Ni substituting for Zn in ZnO (space group I4cm) (1 in 16) was studied in PBEsol+SOC, where its net spin moment of the cell equals 2.06 μB, its largest spin moment on one atom equals 1.528 μB and its largest orbital moment on one atom, in size equals 0.226 μB. Within r2SCAN+SOC, a neutral Ir vacancy in Y2IrRh (space group P4/mmm) (32-atom cell, from the pure elements) is found to have a defect formation energy of 1.36 eV. Within BLYP, ordered ZrIn0.5Al0.5(100) (space group I-4m2) (slab thickness = 10.4 Å) is found to have a work function of 3.45 eV. A Zn-on-Ag substitution (Zn_Ag) in AgAuZr6 (space group Pm-3) (1/4 substitution) was studied in r2SCAN, where its lattice constant a equals 5.520 Å, its mean distance from the doped site to its 12 nearest neighbours equals 3.077 Å and its change in volume per atom equals -0.402 %. A Nb-on-W substitution (Nb_W) (site 2 of 2) in C4HfW3 (space group P-1) (1/12 substitution) was studied in rev-vdW-DF2 (remark: doubtful: the cells may differ in a second way, such as a distortion that only some of them made, so their differences needn't come from the stated change), where its density of states within about 0.4 eV of the Fermi level equals 0.301 states/eV per atom. Within LDA, an I-on-Se substitution (I_Se) in Sb2SeY3 (space group P-3m1) (1/4 substitution) (remark: doubtful: it includes the strain energy of another functional's geometry) is found to have a substitution energy of 1.70 eV. BiSn4Te5 (space group I4/m) was studied in r2SCAN, where its calculated band gap equals 0.00 eV. A Ga-on-Si substitution (Ga_Si) in Bi3S6Si (space group Cmc21) (1/4 substitution) was studied in r2SCAN, where its substitution energy equals -0.83 eV. BiSe6Sn5(010) (space group C2/m) (slab thickness = 6.2 Å) was studied in LDA (remark: doubtful), where its density of states within about 0.2 eV of the Fermi level equals 0.251 states/eV per atom. A P-on-O substitution (P_O) (site 2 of 2) in O3SrZr (space group Pnma) (4.17% P-doped) was studied in HSE06, where its calculated widest gap near the Fermi level equals 1.665 eV, its calculated gap between filled and empty levels equals 1.626 eV, its net spin moment of the cell equals 1 μB and its largest spin moment on one atom equals 0.489 μB. N5Nb2Ti2Zr (space group I4mm) was studied in PET-OMAD-S (machine-learned potential), where its bulk modulus equals 271 GPa. Within r2SCAN+SOC, a S-on-B substitution (S_B) in BW (space group C2/c) (1/14 substitution) (remark: doubtful: it includes the strain energy of another functional's geometry) is found to have a substitution energy of 4.49 eV. An Ag-on-Cu substitution (Ag_Cu) in Cl2Cu3H6O6Zn (space group P-3m1) (1/6 substitution) was studied in r2SCAN, where its lattice constant a equals 6.339 Å, its lattice constant c equals 5.781 Å, its mean distance from the doped site to its 4 nearest neighbours equals 2.154 Å and its change in volume per atom equals 2.350 %. Within HSE06, a neutral Au monovacancy (V_Au) (site 3 of 5) in Au5Ta (space group Amm2) (36-atom supercell) is found to have a density of states within about 0.4 eV of the Fermi level of 0.406 states/eV per atom. Within HSE06, the (100) surface of Nb2Co2In (space group P4/mbm) (10.5 Å film) is found to have a work function of 4.05 eV. Hf6RuS (space group P-1) was studied in PET-OMat-S (machine-learned potential), where its energy of formation equals -0.41 eV/atom.